Within HSEsol, Cd$_{8}$PSb$_{15}$Si$_{8}$ (C2) is found to have a magnetization M of 0.00 μ_B/atom.
CaN$_{2}$Zn$_{2}$ (P$\bar{3}$m1) was studied in HSE06+D3, where its magnetization M equals 0.00 μ_B/atom.
Within r²SCAN, Al$_{2}$Ca$_{4}$N (Cmmm) is found to have a magnetization M of 0.00 μ_B/atom.
O$_{16}$SrZn$_{15}$ (Cm) was studied in B3LYP, where its magnetization M equals 0.00 μ_B/atom.
HfAs2 (P4/nmm) was studied in r²SCAN, where its magnetization M equals 0.00 μ_B/atom.
Within r²SCAN, GeIrV$_{6}$ (Pm$\bar{3}$) is found to have a magnetization M of 0.00 μ_B/atom.
Within HSE06+D3, Br$_{2}$CsF (P4/mmm) is found to have a magnetization M of 0.00 μ_B/atom.
Within r²SCAN+rVV10, Mg2ZnSe2S (Cmc21) is found to have a magnetization M of 0.00 μ_B/atom.
Within r²SCAN, LiMg$_{32}$Pt$_{16}$Sn$_{15}$ (Fmm2) is found to have a magnetization M of 0.00 μ_B/atom.
Ni$_{5}$Pt$_{6}$ (P1) was studied in r²SCAN, where its magnetization M equals 0.60 μ_B/atom.
OsSc$_{2}$Sn (P2$_{1}$/m) was studied in r²SCAN+rVV10, where its magnetization M equals 0.00 μ_B/atom.
Within r²SCAN, GeTi$_{2}$Zr (P4$_{2}$/n) is found to have a magnetization M of 0.00 μ_B/atom.
Sc4ZnGa3 (R-3m) was studied in r²SCAN, where its magnetization M equals 0.00 μ_B/atom.
Zr3Co8Cu (R3m) was studied in r²SCAN, where its magnetization M equals 0.78 μ_B/atom.
Within r²SCANh, Au$_{7}$LuO$_{32}$Sr$_{20}$ (I$\bar{4}$2m) is found to have a magnetization M of 0.00 μ_B/atom.
Mg$_{5}$Pd$_{3}$ (I4/mcm) was studied in r²SCAN+rVV10, where its magnetization M equals 0.00 μ_B/atom.
Within r²SCAN, Bi$_{17}$O$_{36}$PtY$_{6}$ (P1) (remark: the magnetic order is undecided) is found to have a magnetization M of 0.02 μ_B/atom.
AgTe$_{2}$Y (P$\bar{4}$2$_{1}$m) was studied in r²SCAN, where its magnetization M equals 0.00 μ_B/atom.
Cu7In8GeS16 (I-4) was studied in r²SCANh, where its magnetization M equals 0.00 μ_B/atom.
Within r²SCAN+U, LuO$_{3}$Ti perovskite is found to have a magnetization M of 0.20 μ_B/atom.
Within r²SCAN, low tridymite (O$_{2}$Si) (Cc) is found to have a magnetization M of 0.00 μ_B/atom.
Within r²SCAN, defect chalcopyrite ZnGa2Se4 (I-4) is found to have a magnetization M of 0.00 μ_B/atom.
Within r²SCAN+rVV10, Heusler GaNbNi$_{2}$ is found to have a magnetization M of 0.00 μ_B/atom.
Within r²SCAN, O$_{56}$Pt$_{15}$Sc$_{16}$W (R$\bar{3}$m) is found to have a magnetization M of 0.00 μ_B/atom.